DFT results

crystal & system & functional & remark & result \\
\hline
slab model of the orthorhombic Pca21 ZrO2 (110) surface (free-standing, 8 cation layers) & polar axis: c, surface substitution: O by NH, 1 per face, cell area: 37 Å² & LDA on r2SCAN+rVV10 geometries & not checked against measurements & E_surf (mean of both faces, relative to the crystal and free NH3 and H2O at 0 K) 2.18 J m⁻²; total energy referenced to the monoclinic (P21/c) bulk crystal and isolated NH3 and H2O at T = 0 K 673.0 meV per cation; E(parent bulk) − E(monoclinic P21/c bulk) 40.1 meV per cation; reaction energy relative to the bare film per O replaced by NH, with NH3 consumed and H2O released (negative if favorable) 1.068 eV \\
tetragonal P42/nmc HfO2 & εxx = εyy = -1% referred to the polar phase's (001) plane, this phase's own lowest-energy orientation & DFT (LDA) & the same calculation in r2SCAN+rVV10 missed its lab check & ΔE vs. polar Pca21 film 69.3 meV per formula unit \\